Within transition-state theory on rev-vdW-DF2//r2SCAN+rVV10, the reaction C2F3O* → CF3* + CO* at a full inhibitor layer of CF3COOH (bound by CF3COOH → C2OF3* + O* + ½ H2; 3.4 per nm²) on clean (110) surface of tungsten (supercell area of 1.48 nm²) (remark: r2SCAN+rVV10 missed its lab check on layers' densities and losses; the products may lie far above their lowest places; with estimated vibrations) is found to have a log10(k_rev/s⁻¹) at 250 °C of 6.7. The reaction N-H* + MoF6 → N-MoF5* + HF on TiN(111) with NH adsorbed at full coverage in the would-be N positions of the next layer (0.93 nm² supercell, gas pressure 10 Pa) was studied in transition-state theory on rev-vdW-DF2//r2SCAN+rVV10 (remark: this method missed its lab check on sticking probabilities), where its log10(k_rev/s⁻¹) at 250 °C equals -3.1 and its log10 of the reaction probability per impingement at T = 250 °C equals -5.6. Within transition-state theory on optB88-vdW//r2SCAN+rVV10, the reaction Ru(EtCp)2 → C14H17Ru* + H* (by C-H scission; Ru(EtCp)2 = bis(ethylcyclopentadienyl)ruthenium) at a full inhibitor layer of trimethoxy(propyl)silane (bound by Si(nPr)(OMe)3 → SiC6H15O3* + ½ H2; 1.4 per nm²) on clean (0001) surface of cobalt (1.47 nm² supercell, gas pressure 10 Pa) (remark: not checked against measurements; an unconfirmed saddle; the inhibitors move aside, over an unknown barrier; with estimated vibrations) is found to have a log10(k_rev/s⁻¹) at 250 °C of 5.8 and a log10 of the reaction probability per impingement at T = 250 °C of -2.8. The reaction MoO2Br* + H2 → MoHO2* + HBr on amorphous Ta2O5 with 4.7 OH per nm², carrying the product of O-H* + MoO2Br2 → O-MoO2Br* + HBr (1.27 nm² cell, gas at 10 Pa) was studied in transition-state theory on HSE06-D3(BJ)//r2SCAN+rVV10 (remark: not checked against measurements; one patch of a glass that a learned potential made; the precursor's own reaction is doubtful; the slab has a lower form), where its log10(k_rev/s⁻¹) at 250 °C equals 8.5, its Ea for desorption of the gaseous product (Arrhenius, 250 °C) equals 0.36 eV, its log10 k_des (k_des in s⁻¹) for the gaseous product at 250 °C equals 11.3 and its log10 of the reaction probability per impingement at T = 250 °C equals -16.7. Within transition-state theory on r2SCAN+rVV10, the reaction MoF6 → MoF4* + F* + F* at a full inhibitor layer of acetylacetone (enol) (bound by Hacac → C5H7O2* + ½ H2; 3.3 per nm²) on clean (110) surface of molybdenum (1.54 nm² supercell, gas pressure 10 Pa) (remark: not checked against measurements; each molecule is taken to wait as the bound ion; the inhibitors move aside, over an unknown barrier; with estimated vibrations) is found to have a log10(k_rev/s⁻¹) at 400 °C of 9.5. The reaction Ru(acac)3 → Ru(acac)2* + acac* (Ru(acac)3 = tris(acetylacetonato)ruthenium) on bare cubic TaN(100), distorted (1.54 nm² cell, gas at 10 Pa) was studied in transition-state theory on r2SCAN+rVV10 (remark: this method missed its lab check on sticking probabilities; from a constrained structure, not a true saddle; its electronic state is in doubt; the ideal slab's distortion is peculiar to this cell; with estimated vibrations), where its log10(k_rev/s⁻¹) at 250 °C equals -11.2. Within transition-state theory on r2SCAN+rVV10, the reaction O-H* + GaCl3 → O-GaCl2* + HCl at a full inhibitor layer of (dimethylamino)trimethylsilane (bound by SiMe3(NMe2) + H* → SiC3H9* + C2H7N; 2.7 per nm²) on non-crystalline Al2O3 with 7.2 surface OH groups per square nanometer (1.11 nm² supercell, gas pressure 10 Pa) (remark: not checked against measurements; one patch of a glass that a learned potential made; the slab has a lower form; with estimated vibrations) is found to have a log10(k_rev/s⁻¹) at 250 °C of 9.1, an Ea for desorption of the gaseous product (Arrhenius, 250 °C) of 0.26 eV and a log10 of the frequency factor for desorption of the gaseous product in s⁻¹ at 250 °C of 15.0. Within transition-state theory on ωB97M-V//r2SCAN+rVV10, the reaction Ru(cymene)(chd·H)* + H2 → RuH(cymene)(chd·H)* + H* (with that H on an atom that held the fragment) on O-Ru(cymene)(chd·H)*-decorated amorphous SiO2 (4.1 OH per nm²), made by O-H* + Ru(cymene)(chd) → O-Ru(cymene)(chd·H)* (1.45 nm² supercell, gas pressure 10 Pa) (remark: not checked against measurements; a lower path may exist; a product has no bond to the surface, and might desorb; one patch of a glass that a learned potential made; other bonds change too; the precursor's own reaction is doubtful; the slab has a lower form) is found to have a log10(k_rev/s⁻¹) at 250 °C of -2.1. Within transition-state theory on r2SCAN+rVV10, the reaction MoO2Cl2 → MoO2Cl* + Cl* at a full inhibitor layer of (dimethylamino)trimethylsilane (bound by SiMe3(NMe2) → SiC5H14N* + ½ H2; 2.2 per nm²), less one molecule per cell, on clean (10-10) surface of ruthenium (0.92 nm² supercell, gas pressure 10 Pa) (remark: not checked against measurements; its electronic state is in doubt; r2SCAN+rVV10's magnetism here may be an artefact; with estimated vibrations) is found to have a log10(k_rev/s⁻¹) at 400 °C of 9.4. Within transition-state theory on optB88-vdW//r2SCAN+rVV10, the reaction MoO(OH)(acac)2* + H2 → MoHO(OH)(acac)* + Hacac on AlN(0001), with NH2 on three in four of the top Al atoms and NH3 on the rest, carrying the product of N-H* + MoO2(acac)2 → N-MoO(OH)(acac)2* (1.00 nm² supercell, gas pressure 10 Pa) (remark: not checked against measurements; an unconfirmed saddle; the polar slab has an unscreened field; the precursor's own reaction is doubtful; the saddle covers only part of the step; with estimated vibrations) is found to have a log10(k_rev/s⁻¹) at 250 °C of 5.9 and a log10 of the reaction probability per impingement at T = 250 °C of -10.4. Within transition-state theory on HSE06-D3(BJ)//r2SCAN+rVV10, the reaction Ru(cymene)(chd) → C16H21Ru* + H* (by C-H scission, and then H2O leaves to the gas, taking the surface's OH with it; Ru(cymene)(chd) = (1,3-cyclohexadiene)(p-cymene)ruthenium) on Cu native-oxide surrogate, Cu2O(100) with 5.6 bridging OH per square nanometer (1.43 nm² supercell, gas pressure 10 Pa) (remark: r2SCAN+rVV10 missed its lab check on sticking probabilities; a lower path may exist) is found to have a log10(k_rev/s⁻¹) at 250 °C of 12.3 and a log10 of the reaction probability per impingement at T = 250 °C of -8.1. Within transition-state theory on HSE06-D3(BJ)//r2SCAN+rVV10, the reaction O-H* + Ru(tmm)(CO)3 → O-Ru(CO)3(tmm·H)* (Ru(tmm)(CO)3 = tricarbonyl(trimethylenemethane)ruthenium) at a full inhibitor layer of aniline (bound by aniline + OH* → C6H6N* + H2O; 2.7 per nm²), less one molecule per cell, on amorphous MoO3 with an OH density of 4.1 nm⁻², as a model of native Mo oxide (1.46 nm² supercell, gas pressure 10 Pa) (remark: not checked against measurements; a structure isn't fully relaxed; from a constrained structure, not a true saddle; one patch of a glass that a learned potential made; with estimated vibrations) is found to have a log10(k_rev/s⁻¹) at 250 °C of 7.4. The reaction Mo(NtBu)2(NMe2)* + H2 → MoH(NtBu)2* + HNMe2 on β-Si3N4(0001) with 6.0 OH and 6.0 NH per nm², carrying the product of O-H* + Mo(NtBu)2(NMe2)2 → O-Mo(NtBu)2(NMe2)* + HNMe2 (1.50 nm² cell, gas at 10 Pa) was studied in transition-state theory on rev-vdW-DF2//r2SCAN+rVV10 (remark: not checked against measurements; the precursor's own reaction is doubtful; the reference surface relaxed to a lower form; the slab has a lower form), where its log10(k_rev/s⁻¹) at 250 °C equals 1.8, its Ea for desorption of the gaseous product (Arrhenius, 250 °C) equals 0.77 eV, its log10 k_des (k_des in s⁻¹) for the gaseous product at 250 °C equals 10.2 and its log10 of the reaction probability per impingement at T = 250 °C equals -16.6. Within transition-state theory on r2SCAN+rVV10, the reaction Co(iPr-amd)2 → C16H33CoN4* + H* (by C-H scission; Co(iPr-amd)2 = bis(N,N'-diisopropylacetamidinato)cobalt) on clean (111) surface of copper (1.48 nm² supercell, gas pressure 10 Pa) (remark: this method missed its lab check on sticking probabilities; a lower, reacted state exists) is found to have a log10(k_rev/s⁻¹) at 250 °C of 7.7 and a log10 of the reaction probability per impingement at T = 250 °C of 0.0. Within transition-state theory on ωB97M-V//r2SCAN+rVV10, the reaction Hf(NEtMe)4 → HfC12H32N4(H)* (in which the surface's O-H bond parts, with what it took from the surface in brackets; Hf(NEtMe)4 = tetrakis(ethylmethylamido)hafnium) at a full inhibitor layer of trimethoxy(propyl)silane (bound by Si(nPr)(OMe)3 + H* → SiC5H13O2* + CH4O; 2.5 per nm²) on non-crystalline HfO2 with 6.7 surface OH groups per square nanometer (1.19 nm² supercell, gas pressure 10 Pa) (remark: not checked against measurements; an unconfirmed saddle; one patch of a glass that a learned potential made; other bonds change too; with estimated vibrations) is found to have a log10(k_rev/s⁻¹) at 250 °C of 1.6. The reaction C5H14NSi* → CH3* + C4H11NSi* at a full inhibitor layer of (dimethylamino)trimethylsilane (bound by SiMe3(NMe2) → SiC5H14N* + H*; 2.7 per nm²) on clean CoSi2(111) terminated by a Si-Co-Si trilayer (supercell area of 1.10 nm²) was studied in transition-state theory on rev-vdW-DF2//r2SCAN+rVV10 (remark: r2SCAN+rVV10 missed its lab check on layers' densities and losses; the products may lie far above their lowest places; with estimated vibrations), where its log10(k_rev/s⁻¹) at 250 °C equals -7.0. The reaction Ru(tmm)(CO)3 → RuC7H6O3* (in which the surface's O-H bond parts; Ru(tmm)(CO)3 = tricarbonyl(trimethylenemethane)ruthenium) at a full inhibitor layer of aniline (bound by aniline + OH* → C6H6N* + H2O; 3.3 per nm²), less one molecule per cell, on hydroxylated hexagonal La2O3(0001) (10.0 OH/nm²) (1.20 nm² supercell, gas pressure 10 Pa) was studied in transition-state theory on optB88-vdW//r2SCAN+rVV10 (remark: not checked against measurements; other bonds change too; the slab has a lower form; the surface has many forms, and lower ones may exist; with estimated vibrations), where its log10(k_rev/s⁻¹) at 250 °C equals 6.3. Within transition-state theory on optB88-vdW//r2SCAN+rVV10, the reaction Hf(NMe2)4 → C8H23HfN4* + H* (by C-H scission; Hf(NMe2)4 = tetrakis(dimethylamido)hafnium) at a full inhibitor layer of acetylacetone (enol) (bound by Hacac → C5H7O2* + H*; 2.6 per nm²) on bare (001) face of TiSi2 in the C54 structure (Strukturbericht notation) (1.57 nm² supercell, gas pressure 10 Pa) (remark: not checked against measurements; other bonds change too; the slab has a lower form; with estimated vibrations) is found to have a log10(k_rev/s⁻¹) at 250 °C of 0.0. Within transition-state theory on HSE06-D3(BJ)//r2SCAN+rVV10, the reaction C3H9OSi* + H2 → C3H10OSi + H* at a full inhibitor layer of (dimethylamino)trimethylsilane (bound by SiMe3(NMe2) + H* → SiC3H9* + C2H7N; 2.8 per nm²) on OH-terminated wz-CoO(0001), 5.7 bridge-bonded OH per nm², a model for cobalt's native oxide (1.40 nm² supercell, gas pressure 10 Pa) (remark: r2SCAN+rVV10 missed its lab check on layers' densities and losses) is found to have a log10(k_rev/s⁻¹) at 250 °C of 11.9, an Ea for desorption of the gaseous product (Arrhenius, 250 °C) of 1.04 eV, a log10 k_des (k_des in s⁻¹) for the gaseous product at 250 °C of 8.2 and a log10 of the reaction probability per impingement at T = 250 °C of -13.3. The reaction O-H* + MoO2Cl2 → O-MoO2Cl* + HCl at a full inhibitor layer of trimethoxy(propyl)silane (bound by Si(nPr)(OMe)3 + H* → SiC5H13O2* + CH4O; 2.0 per nm²) on amorphous WO3 slab with a surface OH density of 4.1 per nm², modeling the native oxide on tungsten (1.46 nm² supercell, gas pressure 10 Pa) was studied in transition-state theory on HSE06-D3(BJ)//r2SCAN+rVV10 (remark: not checked against measurements; a product has no bond to the surface, and might desorb; a surface atom is drawn up, over an unknown barrier; from a constrained structure, not a true saddle; one patch of a glass that a learned potential made; with estimated vibrations), where its log10(k_rev/s⁻¹) at 400 °C equals 10.4.